First-principles data

Within PBE+U, Li4Mn3In3O12 (F222) is found to have a magnetization M of 0.46 μB per atom.
Within DFT (PBE), AgPb3 (I4/mmm) ((100) in-plane biaxial strain of +1.5%) is found to have a volume of 28.8 A^3/atom.
Within optB88-vdW, Cd3SSe2 (I-4m2) is found to have an electron band mass of 0.07 m_e.
CuS (P42/mmc) (+3% [110] uniaxial strain, lateral dimensions fixed) was studied in PBE+D4, where its electronic DOS in a window of about ±0.2 eV centered on the Fermi energy equals 0.394 states/eV per atom, its Fermi velocity averaged over the Fermi surface equals 6.165 10⁵ m/s, its E_strain equals 3.981 meV per atom and its applied uniaxial stress (σ > 0 for tension) equals 2.254 GPa.
MgO (Fm-3m) (+1.5% [110] uniaxial strain, lateral dimensions fixed) was studied in GLLB-SC, where its electron band mass equals 0.40 m_e.
Co2InSb (P21) was studied in r2SCAN meta-GGA, where its electronic DOS in a window of about ±0.2 eV centered on the Fermi energy equals 0.401 states/eV per atom, its spin polarization near E_F equals 1.93 % and its largest single-site spin moment (m_max) equals 1.337 μ_B.
cubic perovskite KMgF3 was studied in HSE06@PBE, where its calculated direct gap E_g,dir equals 9.474 eV.
HfN (P63/mmc) (starting from the P63/mmc structure) was studied in RPBE, where its electronic DOS in a window of about ±0.2 eV centered on the Fermi energy equals 0.261 states/eV per atom and its Fermi velocity averaged over the Fermi surface equals 5.000 10⁵ m/s.
Within SevenNet-l3i5 (machine-learned potential), NiRh2O4 (Fd-3m) (remark: not the ground state; without LO-TO splitting) is found to have a highest-frequency Γ mode without LO–TO splitting of 603 1/cm.
Within PBE+U, Zn2Cr2SiO7 (P-421m) is found to have a formation energy per atom of -2.10 eV atom⁻¹.
Within DFT (PBE), HfPtS2Se2 (Pm) (+4.5% shear strain between [010] and [100]) is found to have a calculated direct gap E_g,dir of 0.730 eV.
La2MoN2O2 (P-6m2) (external pressure of 3 GPa) was studied in DFT (PBEsol), where its lattice parameter a equals 3.460 angstrom, its cell parameter along the c axis equals 9.822 angstrom, its crystal density equals 7.075 g/cm^3, its mean nearest-neighbour distance equals 2.197 angstrom, its distance from nitrogen to the closest atom in its first coordination shell equals 1.997 angstrom and its longest N–X distance (X = first-shell neighbor) equals 2.851 angstrom.